Computed values

[HISS] silicon-I, N_Si–Ge_Si complex, net spin 1 μB at charge 0 and 0 μB at charge -1 (remark: such values missed their lab check): ΔE_rel at q = 0, initial geometry q = -1 = 0.34 eV, mean number of phonons emitted (Huang–Rhys factor) on relaxing in charge state 0 from the charge -1 geometry = 19, effective phonon energy at charge 0, 0/-1 configuration coordinate = 18 meV, ΔE_rel at q = -1, initial geometry q = 0 = 0.25 eV, mean number of phonons emitted (Huang–Rhys factor) on relaxing in charge state -1 from the charge 0 geometry = 14, effective phonon energy at charge -1, 0/-1 configuration coordinate = 17 meV
[GGA-PBEsol] supported Sb_2 cluster on the θ-TaN(0001) surface with a complete NH layer in the next N positions, lowest form found, unreacted with the surface (remark: the same calculation in r2SCAN+rVV10 missed its lab check; an idealized termination): binding energy per atom relative to isolated adatoms (positive = bound) = 1.00 eV, energy to remove one atom from the cluster as an isolated adatom = 2.01 eV, energy released per atom on forming the adsorbed cluster from free gas-phase atoms (positive if exothermic) = 1.92 eV
[r2SCAN on HSE06 geometries] wurtzite AlN in P63mc, S on N's site next to a vacancy of Al, charge -1, spin 1/2, about C1 symmetry, nucleus: N with 4 Al at 1.88 to 1.90 Å, 2.89 Å from the atom with the most spin, the lower in isotropic coupling's size of 2 such: quadrupolar coupling constant CQ for nitrogen-14 = -0.05 MHz, N↑ − N↓ in the atom's Voronoi cell = 0.034 electrons
[PBEsol ΔSCF on r2SCAN+rVV10 geometries] hydroxylated anatase TiO₂(001) surface (4.7 terminal OH/nm²), C atom (in C2H4O; bonded to H, O and C, and to O of the surface) of reacted MeCHO (turned into C2H5O2 (with OH from the slab, on Ti)), coverage 0.78 per nm² (remark: not checked against measurements; the real surface's full reconstruction is left out; other products may be lower): core-level C 1s binding-energy shift (relative to C bonded to H, O and C in gaseous MeCHO) = -0.95 eV
[DD-RSH-CAM] rhombohedral barium titanate, Pt_Ti center (remark: spin-orbit coupling matters here, and is left out; less sure for a partly filled d or f shell): charge-state transition level (-/0) referenced to the VBM = 3.22 eV, charge-state transition level (-/0) under the CBM = 1.98 eV, charge-state transition level (2-/-) referenced to the VBM = 3.57 eV, charge-state transition level (2-/-) under the CBM = 1.62 eV
[r²SCAN] amorphous ternary oxide containing gallium and zinc in a mole ratio of 1 to 5, O atom (bonded to 4 Zn; 3.59 Å from the defect) (the higher in shift of 2 such) at interstitial H (charge -1; as a hydroxyl; nearest metals Zn at 2.3 Å, Zn at 2.5 Å, Zn at 2.8 Å, Zn at 3.0 Å and Zn at 3.4 Å) (remark: not checked against measurements; a learned potential made the glass; metals trap two of the electrons, and in HSE06 such forms are almost never as stable as charge +1; includes a lasting rearrangement of the glass; without the cell's charged background, about 0.2 eV higher per unit of positive charge; with the core hole its sign may differ): ΔEB(O 1s, initial state) with respect to the pristine-film O average = -0.14 eV, initial-state O 1s core-level binding energy shift relative to the same atom in the defect-free structure = 0.11 eV
[r2SCAN+rVV10] hydroxylated hexagonal La2O3(0001), with 10.0 OH per nm², reaction O-La(iPrCp)2* + H2O → O-La(iPrCp)(OH)* + iPrCpH (co-reactant's ligand exchange; following O-H* + La(iPrCp)3 → O-La(iPrCp)2* + iPrCpH; the grafted La is bonded to one O and two OH of the surface), 1.20 nm² cell (remark: this method missed its lab check on barriers; the barrier may be largely the molecule's release from another site): transition-state energy relative to the adsorbed state = 0.79 eV, ΔETS with reactants at infinite separation as reference = -0.01 eV, backward barrier from the adsorbed products = 0.14 eV
[r²SCAN] amorphous In-Ga-Zn-O (In:Ga:Zn = 2:3:1), Zn atom (bonded to 4 O; 3.26 Å from the defect) at an O vacancy holding one H (charge +1; as H on metal; the missing O was bonded to 2 Ga and 1 Zn; nearest metals Ga at 1.7 Å, Ga at 1.7 Å, Zn at 2.6 Å, Ga at 3.5 Å and Zn at 3.5 Å) (remark: such values missed their lab check; a learned potential made the glass; includes a lasting rearrangement of the glass; the sign means little, as η is near 1): ⁶⁷Zn NMR quadrupolar coupling parameter C_Q = 29.5 MHz, EFG asymmetry parameter η = 0.91
[r2SCAN ΔSCF on r2SCAN+rVV10 geometries] hydroxylated monoclinic ZrO₂(-111) surface (4.5 bridging OH/nm²), C atom (bonded to H, 2 C and Zr; one of 2 alike) of intact adsorbed ZrCp(NMe2)3, coverage 0.75 per nm² (remark: its lab check passed, but had no case like this; partly dissociated, with a bond stretched by over 18%; a bond of the surface opens): binding energy Eb of the carbon 1s level with respect to the vacuum level of the surface without adsorbates (calibrated to one measured line) = 288.28 eV
[r²SCAN] amorphous ternary oxide containing indium and zinc in a mole ratio of 5 to 1, In atom (bonded to 6 O; 3.92 Å from the defect) at an O vacancy holding two H (charge 0; as two H on metals; the missing O was bonded to 3 In; nearest metals In at 1.8 Å, In at 2.2 Å, In at 2.3 Å, In at 3.1 Å and In at 3.3 Å) (remark: such values missed their lab check, which had only other elements; a learned potential made the glass; includes a lasting rearrangement of the glass): C_Q(¹¹⁵In) = 82 MHz, EFG asymmetry parameter η = 0.25
[LAK on r2SCAN geometries] amorphous In-Ga-Zn-O (In:Ga:Zn = 4:1:1), O atom (bonded to 2 In, 1 Ga and 1 Zn; 3.01 Å from the defect) at an O vacancy (charge +2; the missing O was bonded to 4 In; nearest metals In at 2.2 Å, In at 2.4 Å, In at 2.5 Å, In at 2.7 Å and In at 3.6 Å) (remark: such values missed their lab check; a learned potential made the glass): ¹⁷O quadrupolar coupling constant C_Q = 2.68 MHz
[HSE] ordered Hf₀.₅Zr₀.₅O₂ in Pc, Hᵢ–W_Hf complex, net spin 2 μB at charge +1 and 1 μB at charge 0, in a metastable form at charge 0 (remark: the host also self-traps holes; such values missed their lab check): FWHM at 0 K of the luminescence from hole capture by a centre of charge 0 = 0.52 eV
[RPBE] molybdenum (Mo) in Im-3m, ordered alloy with Mn on 1 of 16 Mo sites, neutral Mo15Mn cell of symmetry Pm-3m: mean lattice parameter ⟨a⟩ (host-cell basis) = 3.165 angstrom
[HSE06 on r2SCAN+rVV10 geometries] non-polar orthorhombic (Pbcn) HfO2 with Mg on 3.12% of the cation sites and Ta on 6.25% of the cation sites, stress-free, one quasi-random Hf29Ta2MgO64 cell (remark: not checked against measurements): relative energy with respect to the ferroelectric Pca2_1 phase = -16.2 meV per formula unit
[HSE06 on r2SCAN geometries] amorphous ternary oxide containing indium and zinc in a mole ratio of 2 to 1, O atom (bonded to 3 In; 2.78 Å from the defect) at an O vacancy holding one H (charge +1; as H on metal; the missing O was bonded to 3 In and 1 Zn; nearest metals In at 1.9 Å, In at 2.3 Å, In at 2.3 Å, Zn at 2.7 Å and In at 3.3 Å) (remark: such values missed their lab check; a learned potential made the glass): ¹⁷O quadrupolar coupling constant C_Q = 5.53 MHz
[PBEsol on r2SCAN geometries] iridium oxide (IrO₂) in P4₂/mnm, platinum diffusion by exchange with a vacancy, on Ir's site, paired with a vacancy of Ir, rich limits set by the pure elements or spontaneous vacancies, ignoring other compounds (remark: the same calculation in r2SCAN missed its lab check; a structure wasn't relaxed in its final electronic state; diffusion in real samples may be far faster): Ir-rich activation energy for diffusion via equilibrium vacancies = 7.59 eV, O-rich activation energy for diffusion via equilibrium vacancies = 4.93 eV
[r²SCAN] amorphous-phase Ga₂O₃, Ga atom (bonded to 4 O; 2.79 Å from the defect) at an O vacancy with one H 2.6 Å away (charge -1; as H on metal; the missing O was bonded to 4 Ga; the metals nearest to the vacant site are Ga at 1.5 Å, Ga at 1.8 Å, Ga at 2.3 Å, Ga at 2.3 Å and Ga at 3.3 Å) (remark: such values missed their lab check; a learned potential made the glass; metals trap two of the electrons): C_Q (e²qQ/h) of ⁷¹Ga = -24.1 MHz, EFG asymmetry parameter η = 0.28
[DD-PBE0 on r2SCAN+rVV10 geometries] rock-salt MgO with 12 Be for Mg in 16 formula units, lowest arrangement found, stress-free, space group C2/m (remark: not checked against measurements; the rock-salt cell is probably only metastable; the structure is a saddle, not a minimum): computed energy gap = 8.78 eV
[HSE06 on r2SCAN geometries] amorphous ternary oxide containing indium and gallium in a mole ratio of 3 to 1, O atom (bonded to 3 In and 2 Ga at 2.00 to 2.59 Å), defect-free, quenched sample 7 (remark: such values missed their lab check; a learned potential made the glass): ¹⁷O quadrupolar coupling constant C_Q = 2.36 MHz
[r²SCAN] zinc-blende gallium arsenide, Si_Ga–Cu_Ga complex, charge -1, Cs symmetry, local vibrational mode: the 3rd highest of 3: mode kinetic energy fraction on the defect Si = 0.81, kinetic energy distribution (KED) fraction for the more strongly contributing of 2 As atoms located 2.41 Å from the defect Si = 0.08, kinetic energy distribution (KED) fraction for the more weakly contributing of 2 As atoms located 2.41 Å from the defect Si = 0.07, angular deviation from ⟨110⟩ of the motion of the silicon atom in the defect = 1 degrees
[r²SCAN] amorphous ternary oxide containing gallium and zinc in a mole ratio of 1 to 2, Zn atom (bonded to 3 O; 3.90 Å from the defect) at interstitial H (charge -1; as H on metal; nearest metals Zn at 1.6 Å, Zn at 1.7 Å, Zn at 2.9 Å, Zn at 3.1 Å and Ga at 3.2 Å) (remark: not checked against measurements; a learned potential made the glass; usually not the lowest form at this charge; without the cell's charged background, about 0.2 eV higher per unit of positive charge; with the core hole its sign may differ): ΔEB(Zn 1s, initial state) with respect to the pristine-film Zn average = 0.37 eV, initial-state Zn 1s core-level binding energy shift relative to the same atom in the defect-free structure = -0.14 eV
[optB86b-vdW] bilayer of GaSe-type GaInS2 (S-Ga-In-S from the bottom) on GaSe-type GaInS2 (S-In-Ga-S from the bottom) sliding from AbbA BccB to AbbA CaaC stacking, sites lettered from the bottom, anions in capitals (remark: not checked against measurements): shear domain-wall energy per unit length in the FK model = 0.694 eV/nm, tensile domain wall energy (Frenkel-Kontorova model) = 1.143 eV/nm, tensile soliton width (Frenkel-Kontorova model) = 5.91 nm
[HSE06 (partly with r2SCAN force constants) + T-matrix and Boltzmann transport] indium gallium zinc oxide (ZnInGaO₄) in R3m, Mn_Zn center, ordered model, charge +3, 2 unpaired electrons, no free-carrier scattering, 1e20 defects/cm³, averaged over directions (remark: the same calculation in r2SCAN missed its lab check on dopants that give free carriers; the defect's scattering is probably a little low; leaves out scattering by the defect's spin or reorientation; the real, disordered material conducts heat much less well; probably a little high, from the phonon mesh): reduction in lattice thermal conductivity at 300 K = 35 %, additional thermal resistivity at 300 K = 22 m K/kW
[r2SCAN + T-matrix and Boltzmann transport] sphalerite zinc telluride, P_Te center, charge -1, no free-carrier scattering, 1e20 defects/cm³ (remark: this method missed its lab check on dopants that give free carriers; the defect's scattering is probably a little low): phonon thermal conductivity at 300 K with defect-induced force-constant changes but no mass difference = 16.3 W/(m·K)